Calculated properties

Formula; Symmetry; System; Method; Average distance from the dopant site to its 3 nearest neighbors [Å]; Relative change in mean atomic volume [%]
Pb3O4; P42/mbc; Cd substituting for Pb (3-fold site), 1 in 12; HSE; 2.182; -4.104
rhombohedral Ba2BiTaO6; R-3; zirconium-on-barium substitution, 1 in 6; HSE; 2.108; 1.507